{"formula": "Ta3W13", "sg": "No. 38", "case": "neutral C in an interstitial position, 32-atom simulation cell, Ta-rich chemical potentials", "xc": "SOGGA", "remark": "doubtful: it includes the strain energy of another functional's geometry", "E_form [eV]": 1.06}
{"formula": "GaAl4As2Sb3", "sg": "No. 8", "case": "(010) surface plane, thickness t = 4.2 Å", "xc": "hybrid DFT (HSE06)", "computed minimum direct energy gap [eV]": 2.174}